optB88-vdW//rev-vdW-DF2 run on splitting of CH3NH2* into co-products CH3* and NH2* on the (10-11) face of ruthenium (remark: the same calculation in rev-vdW-DF2 missed its lab check) finished: activation barrier relative to the adsorbed reactant = 1.67 eV, energy of the activated complex relative to the reactant in the gas phase = 0.23 eV
transition-state theory on r2SCAN+rVV10 run on amorphous ZrO2, reaction Zr-O + H2 → Zr-H + H-O of one molecule with one Zr-O bond, at one 2.16 Å bond picked for a low product, with the attacked Zr bonded to 6 O, and the leaving O to 3 Zr at angles of 101° and 102° to the bond (remark: not checked against measurements; a learned potential made the glass; other bonds change too; may be several orders of magnitude too high; the search is unsure in glasses with a metal; the attacked bond doesn't fully break; includes a lasting rearrangement of the glass; no tunnelling or back reaction) finished: log10 of the rate in s⁻¹, normalized per bond, at the equilibrium gas loading for 1 bar and 25 °C = -15.8
harmonic transition-state theory on rev-vdW-DF2 run on decomposition of adsorbed Mo((CH3)3CN) to an adsorbed Mo atom and adsorbed (CH3)3CN on the Si-terminated (110) surface of Mo5Si3 (remark: this method missed its lab check on barriers; the saddle has no imaginary mode on a rigid slab) finished: log10 of the rate constant of the forward reaction in s⁻¹ at 200 °C = -2.7, log10 of the rate constant of the forward reaction in s⁻¹ at 300 °C = -0.1, log10 of the rate constant of the forward reaction in s⁻¹ at 400 °C = 1.8, log10 of the reverse rate coefficient in s⁻¹ per surface site at 300 °C, for unit coverages of the reacting species = 3.7
ωB97M-V without VV10//ωB97X-D3(BJ) run on gaseous Ti(SMe)4, name: tetrakis(methanethiolato)titanium finished: magnitude of the dipole moment = 0.82 D
rev-vdW-DF2 run on a-SiO2 surface at a coverage of 4.1 OH/nm², band of the antisymmetric Si-O stretch of O bonded to two Si (one mode per cell) at the reacting site before the step O-SiHCl2* + H2O → O-SiHCl(OH)* + HCl (earlier: SiHCl3 binds at O-H and loses Cl as HCl), cell area 1.5 nm² (remark: such values missed their lab check in r2SCAN+rVV10; one small patch, and a learned potential made the glass) finished: harmonic vibrational wavenumber ν̃ = 1104 cm-1
r2SCAN+rVV10 run on HF-covered GaN(10-10) (3.0 HF/nm², initially bare), 0.99 nm² surface cell finished: mean net atomic charge (Bader) of added F with 1 Ga neighbours = -0.76 e, mean F-Ga bond distance for added F coordinated to 1 Ga = 1.771 Å
r2SCAN+rVV10 run on clean a-InGaZnO4 slab, C atom (bonded to 3 H and C; 0.7 Å above the adsorbate-free surface's top heavy atom) of intact adsorbed AlEt3, coverage = 0.86/nm2 (remark: one small patch, and a learned potential made the glass; at best metastable, as a reacted form is lower) finished: shortest C-H bond distance = 1.09 Å, d_max(C–H) = 1.11 Å, carbon–carbon bond length = 1.54 Å
PBEsol run on Ni2Si in Pnma, P on Ni's site, the 4c Ni site whose nearest neighbor is Si at 2.32 Å (remark: not checked against measurements) finished: ΔEf relative to the most stable P site (Ni-rich limit set by E_f = 0 for a native defect) = 3.54 eV, ΔEf relative to the most stable P site (Si-rich limit set by E_f = 0 for a native defect) = 0.27 eV, relative formation energy of P (most stable site = 0) at chemical potentials midway between the two limits = 1.91 eV
r2SCAN+rVV10 run on free-standing (101) slab of tetragonal (P42/nmc) HfO2 with 5 cation layers, both surfaces with 2 × (2 F in place of one O) per 45 Å² cell each, indexed to a 3.6 Å × 3.6 Å × 5.2 Å cell (remark: not checked against measurements; it may have no barrier to the lower form; only metastable) finished: surface energy σ (mean of both faces, relative to the crystal and free HF and H2O at 0 K) = -0.1 J m-2, E_rel w.r.t. bulk monoclinic P21/c, HF(g) and H2O(g) at 0 K = 104.1 meV per cation, E(products) − E(reactants) per O replaced by 2 F when the clean slab reacts with HF and liberates H2O = -2.290 eV, energy relative to the most stable structure found for this film = 20 meV per cation, absolute vacuum-level difference between the two surfaces = 0.02 eV, change in ionization potential relative to the bare film (from the bulk VBM, averaged over both surfaces) = 1.53 eV
ωB97M-V/C-PCM//B3LYP-D4 run on rupture of the Si–N linkage upon NH2O⁻ attack on Si(NH2)3–NH2 (a molecular model of silicon nitride) in aqueous media, explicit solvation by 3 further H2O, 1 mol dm⁻³ etchant, by an associative mechanism (remark: this method missed its lab check) finished: relative Gibbs energy of the post-reaction complex (25 °C, separated reactants as zero) = -9.9 kJ/mol
transition-state theory on r2SCAN+rVV10 run on amorphous MoO3 surface bearing 4.1 OH groups per square nanometer, a model of the native oxide on Mo metal, MoCl5 adsorbed on a full inhibitor layer of butanethiol (bound by BuSH + OH* → C4H9S* + H2O; 4.1 per nm²), 1.46 nm² supercell (remark: not checked against measurements; one patch of a glass that a learned potential made; with estimated vibrations) finished: Arrhenius activation energy Ea,des for desorption of the intact molecule, T = 400 °C = 0.59 eV, log10(ν_des / s⁻¹) for desorption of the intact molecule at 400 °C = 16.5, base-10 logarithm of the rate constant for desorption of the intact molecule in s⁻¹ at 250 °C = 10.8, base-10 logarithm of the rate constant for desorption of the intact molecule in s⁻¹ at 400 °C = 12.1, base-10 logarithm of the rate constant for desorption of the intact molecule in s⁻¹ at 550 °C = 12.9
r2SCAN ΔSCF on r2SCAN+rVV10 geometries run on 0.25 ML O(fcc)/Ir(111)-(2×2), Si atom (in Cl3Si; bonded to 3 Cl, and to O of the surface) of reacted Si2Cl6 (split into Cl2Si (on Ir and O), Cl3OSi (with O from the slab, on Ir) and Cl (on Ir)), coverage = 0.98/nm2 (remark: its lab check passed, but had no case like this; other products may be lower) finished: Si 2p3/2 core-electron binding energy (CEBE) from EF on a scale anchored to one measured line = 103.10 eV
a collision-limit estimate on r2SCAN-D4//PBE0-D3(BJ) run on gas-phase reaction SeMe(iPr) → SeMe + iPr (remark: not checked against measurements) finished: upper limit of log10 k∞ (k∞ in s⁻¹) at 200 °C = -6.0, upper limit of log10 k∞ (k∞ in s⁻¹) at 300 °C = -1.6, upper limit of log10 k∞ (k∞ in s⁻¹) at 400 °C = 1.4
optB88-vdW//rev-vdW-DF2 run on reaction Cu(Me-amd)* → Cu(CH3NC(CH3)NCH2)* + H* on Al-terminated θ-CuAl2(001), Me-amd: N,N'-dimethylacetamidinate (remark: the same calculation in rev-vdW-DF2 missed its lab check; the surface itself rearranges) finished: activation barrier relative to the adsorbed reactant = 0.64 eV, energy of the activated complex relative to the reactant in the gas phase = -3.85 eV
HSE06 run on gallium substituting for tin in a free-standing black-phosphorus-like puckered SnS monolayer (remark: such sites, shapes and spins missed their lab check) finished: net spin magnetic moment (q = -1) = 0.0 Bohr magnetons, nearest-neighbor Ga–S distance in charge state -1 = 2.63 Å, Bader charge of the Ga atom in charge state -1 = 0.59 e
optB88-vdW//r2SCAN+rVV10 run on bare (110) face of molybdenum, MoCl5 adsorbed on a full inhibitor layer of ethanol (bound by EtOH → C2H5O* + ½ H2; 5.9 per nm²), 1.54 nm² supercell (remark: not checked against measurements; the adsorbed precursor is ionized, so this holds only at about one per cell) finished: molecular E_ads, negative for exothermic adsorption = -2.40 eV
r2SCAN+rVV10 run on clean Si(111)-2×2 with adatoms, band of the antisymmetric deformation of CH3 bonded to Si (2 modes per cell) at the reacting site after the step SiH3CH3(g) → SiH2CH3* + H* (at an adatom and the nearest rest atom (bare Si and bare Si)), cell area 1.5 nm² (remark: the product may have lower forms) finished: harmonic vibrational frequency (intensity-weighted average) = 1438 cm-1, harmonic frequency of the deuterated isotopologue (D replacing H) = 1038 cm-1
PBE0-D3(BJ)//ωB97X-D3(BJ) run on gas-phase dissociative electron attachment e⁻ + Si(nBu)F3 → Si(nBu)F2⁻ + F (remark: not checked against measurements) finished: thermochemical threshold at 0 K = 5.30 eV
CCSD(T)//ωB97X-D3(BJ) run on gas-phase dissociative ionization e⁻ + AsEt2 → AsEt⁺ + C2H5 + 2 e⁻ (remark: not checked against measurements) finished: thermochemical threshold at 0 K = 10.89 eV
PBE0-D3(BJ) on r2SCAN+rVV10 geometries run on non-crystalline Si2N2O, one Ar atom, energetically preferred site in one glass model, centered 2.67 Å from the nearest atom of the unperturbed network, closest approach Ar–O at 2.79 Å (remark: not checked against measurements; a learned potential made the glass) finished: gas insertion energy E_ins (w.r.t. the free gas, negative for binding) = 0.16 eV
r2SCAN+rVV10 run on 7-layer stack of H-MoTe2 in AbA BcB CaC AbA BcB CaC AbA stacking, bottom-up stacking notation, uppercase anions (remark: not checked against measurements) finished: site-averaged electrostatic potential difference φ_5 − φ_4 (layers indexed bottom to top) = -53.5 mV, areal density of electrons transferred upward from layer 4 to layer 5 = 1.58 ×10¹² cm⁻², site-averaged electrostatic potential difference φ_6 − φ_5 (layers indexed bottom to top) = -53.5 mV, areal density of electrons transferred upward from layer 5 to layer 6 = 1.57 ×10¹² cm⁻², site-averaged electrostatic potential difference φ_7 − φ_6 (layers indexed bottom to top) = -57.1 mV, areal density of electrons transferred upward from layer 6 to layer 7 = 1.63 ×10¹² cm⁻²
LC-ωPBE-D3(BJ)/SMD//B3LYP-D4 run on Sc-O bond breaking by HF(aq) plus H3O⁺(aq) in Sc2O3 modeled as a Sc(OH)2(H2O)-OSc(OH)2(H2O) cluster, microsolvated by 3 additional H2O, c(preassociated etchant) = 1 mol/L, entering ligand first adds to the metal center (remark: this method missed its lab check; the change with temperature is unreliable; the metal has fewer neighbors than in many solids, so may react far more easily than its film; the metal may hold too few waters; ωB97M-V's barriers on metals are below measured ones; forms with a further bridge, which can be much lower, were left out) finished: log10 of the Eyring rate constant per bond (s⁻¹) at 80 °C and 1 M preassociated etchant = 4.5
rev-vdW-DF2 run on reaction HiPr-amd* → iPr-amd* + H* on Co/Si-terminated CoSi2(110), HiPr-amd: N,N'-diisopropylacetamidine, iPr-amd: N,N'-diisopropylacetamidinate finished: stretched N-H bond length in the TS geometry (bond breaking) = 1.37 Å, magnitude of the imaginary frequency at the transition state in the rigid-slab approximation = 1057 cm-1, net Bader charge of the adsorbate at the transition state = -0.51 e, ZPE correction to the forward barrier = -0.12 eV
CCSD(T)//ωB97X-D3(BJ) run on the gas-phase dissociative ionization e⁻ + AlFCl → AlF⁺ + Cl + 2 e⁻ (remark: not checked against measurements) finished: thermochemical threshold at 0 K = 12.51 eV
LAK on r2SCAN geometries run on a-In–Ga–Zn–O with cation ratio In:Ga:Zn = 5:1:6, O atom (bonded to 2 In and 1 Zn at 1.99 to 2.16 Å), quenched, defect-free, sample ID 2 (remark: such values missed their lab check; a learned potential made the glass) finished: electric quadrupole coupling constant C_Q of the O-17 nucleus = 3.96 MHz
B2GP-PLYP-D3(BJ)//ωB97X-D3(BJ) run on dissociative (e,2e) reaction of gas-phase CH yielding C⁺ and atomic H (remark: not checked against measurements) finished: thermochemical threshold at 0 K = 14.68 eV
ωB97M-V//ωB97X-D3(BJ) run on gas-phase dissociative electron attachment e⁻ + c-C4H2F6 → C4HF6⁻ (SMILES FC1(F)[CH]C(F)(F)C1(F)F) + H, parent molecule: 1,1,2,2,3,3-hexafluorocyclobutane (remark: not checked against measurements) finished: thermochemical threshold at 0 K = 1.29 eV
HSE06 run on YNi2B2 in C2/c, r2SCAN structure, axes b < c < a finished: ρ0λ from the directionally averaged conductivity in the constant-mean-free-path approximation = 15.8 ×10⁻¹⁶ Ω m²
harmonic transition-state theory on optB88-vdW//rev-vdW-DF2 run on surface reaction CH3C(CH2)NCCH2_ads → CH3C(CH2)N_ads + CH2C_ads on NiSi2(111), Si termination (remark: the same calculation in rev-vdW-DF2 missed its lab check on barriers) finished: log10 of the rate constant of the forward reaction in s⁻¹ at 200 °C = 1.7, log10 of the rate constant of the forward reaction in s⁻¹ at 300 °C = 3.6, log10 of the rate constant of the forward reaction in s⁻¹ at 400 °C = 5.0, log10 of the reverse rate coefficient in s⁻¹ per surface site at 300 °C, for unit coverages of the reacting species = 5.2, log10 of the reaction probability per gas-surface collision at 300 °C = 0.0
r²SCAN run on amorphous indium gallium oxide with an atomic In:Ga ratio of 3:1, Ga atom (bonded to 5 O; 3.42 Å from the defect) at an O vacancy holding two H (charge 0; as two H on metals; the missing O was bonded to 1 In and 2 Ga; nearest metals Ga at 1.8 Å, In at 2.2 Å, Ga at 2.5 Å, Ga at 2.9 Å and Ga at 3.5 Å) (remark: not checked against measurements; a learned potential made the glass; with the core hole its sign may differ) finished: initial-state contribution to the Ga 1s binding energy shift from the average over Ga atoms in the defect-free film = -0.21 eV, Ga 1s BE shift (initial state only, same atom, defective minus pristine) = 0.03 eV
transition-state theory on r2SCAN+rVV10 run on amorphous Si4O5N2, reaction Si-O + H2O → Si-OH + H-O of one molecule with one Si-O bond, at one 1.65 Å bond picked for a low transition state, with the attacked Si bonded to 2 O and 2 N, and the leaving O to 2 Si at an angle of 91° to the bond (remark: not checked against measurements; a learned potential made the glass; the highest of 2 saddles; no tunnelling or back reaction) finished: log10(A/s⁻¹) at 25 °C (ZPE term included in A) = 14.3, decadic logarithm of the rate coefficient in s⁻¹ for a molecule in the site neighbouring the bond at 400 °C = 11.7, log10 of the rate in s⁻¹, normalized per bond, at the equilibrium gas loading for 1 bar and 400 °C = 4.8, log10(A/s⁻¹) at 400 °C (ZPE term included in A) = 13.6, decadic logarithm of the rate coefficient in s⁻¹ for a molecule in the site neighbouring the bond at 900 °C = 12.3, log10 of the rate in s⁻¹, normalized per bond, at the equilibrium gas loading for 1 bar and 900 °C = 4.7
PBE0-D3(BJ)/SMD//B3LYP-D4 with no outer waters run on aqueous conversion of [Ce(SO4)2(OH)(H2O)3]⁻ (distorted dodecahedral, singlet, ligand bound by 4 sulfuryl O) to [Ce(SO4)2(OH)(H2O)4]⁻ (capped square antiprismatic, singlet, ligand bound by 4 sulfuryl O), balanced by liquid water; ligand, in any protonation state: sulfate (remark: not checked against measurements) finished: standard Gibbs free energy change at 25 °C = 19.6 kJ/mol